Computed values

According to r²SCAN with HSE06 band edges, Sn on In's site in CaIn2O4 (space group Fd-3m) (in the growth that favours it most) has a defect formation energy at the valence band maximum (q = +1) of -2.80 eV and a defect formation energy at the valence band maximum (q = 0) of 0.71 eV. At the r²SCAN+rVV10 with HSE06 band edges level, an arsenic-on-indium antisite defect in In2AsP (space group I-42d) (growth conditions giving the lowest defect formation energy) shows a defect formation energy at the valence band maximum (q = +2) of 0.51 eV, a defect formation energy at the valence band maximum (q = +1) of 0.84 eV, a defect formation energy at the valence band maximum (q = 0) of 1.52 eV and a defect formation energy at the valence band maximum (q = -1) of 3.13 eV. According to r²SCAN with HSE06 band edges, a copper-on-bismuth antisite defect in BiCuW2O8 (space group P-1) (growth conditions giving the lowest defect formation energy) (remark: further charges may be stable) has a defect formation energy at the valence band maximum (q = -1) of 1.29 eV and a defect formation energy at the valence band maximum (q = -2) of 2.20 eV. At the r²SCAN with HSE06 band edges level, C on Pb's site in Ca2Pb (space group Pnma) (in the growth that favours it most) shows a defect formation energy at the valence band maximum (q = 0) of 2.03 eV, a defect formation energy at the valence band maximum (q = -1) of 2.63 eV and a defect formation energy at the valence band maximum (q = -2) of 3.59 eV. According to r²SCAN with HSE06 band edges, interstitial H in AgGaGeS4 (space group I-4) (in the growth that favours it most) has a defect formation energy at the valence band maximum (q = +1) of -0.16 eV, a defect formation energy at the valence band maximum (q = 0) of 1.97 eV and a defect formation energy at the valence band maximum (q = -1) of 3.63 eV. According to r²SCAN with HSE06 band edges, an aluminum-on-gallium antisite defect in Ga3AlN4 (space group P-43m) (growth conditions giving the lowest defect formation energy) has a defect formation energy at the valence band maximum (q = 0) of -0.03 eV. At the r²SCAN+rVV10 with HSE06 band edges level, a tin-on-beryllium antisite defect in BeCdSn2As4 (space group I-4) (growth conditions giving the lowest defect formation energy) (remark: further charges may be stable) shows a defect formation energy at the valence band maximum (q = +2) of -0.21 eV, a defect formation energy at the valence band maximum (q = +1) of 0.60 eV and a defect formation energy at the valence band maximum (q = 0) of 1.43 eV. At the r²SCAN with HSE06 band edges level, a nitrogen vacancy defect in Sr2O(CN2) (space group R-3m) (growth conditions giving the lowest defect formation energy) (remark: further charges may be stable) shows a defect formation energy at the valence band maximum (q = +1) of -2.29 eV, a defect formation energy at the valence band maximum (q = 0) of 1.57 eV, a defect formation energy at the valence band maximum (q = -1) of 5.98 eV, a defect formation energy at the valence band maximum (q = -2) of 10.95 eV and a defect formation energy at the valence band maximum (q = -3) of 15.75 eV.